Calculated properties

gaseous MgCp(tBu)⁻, doublet, anion of: (tert-butyl)(cyclopentadienyl)magnesium / ωB97X-D3(BJ) (remark: the ion is at best metastable) / Hirshfeld charge of the magnesium atom 0.13 e / sum of Hirshfeld atomic charges over the C5H5 ligand -0.56 e / q_Hirshfeld(tBu) -0.56 e / Hirshfeld spin population ρ_spin(Mg) 0.65 / Hirshfeld spin density on the cyclopentadienyl ligand 0.17 / Hirshfeld spin population on the tert-butyl ligand 0.19